DFT results

amorphous SiO2 with 4.1 OH/nm², band of the symmetric C-H stretch of CH3 bonded to Si (2 modes per cell) at the reacting site after the step O-H* + SiMe3(OMe) → O-SiMe2(OMe)* + CH4, 1.5 nm² cell
functional: r2SCAN+rVV10
remark: one small patch, and a learned potential made the glass; the product may have lower forms
average length of the stretching bonds: 1.094 Å
bond-projected interatomic force constant in Cartesian coordinates: 30.2 eV/Å²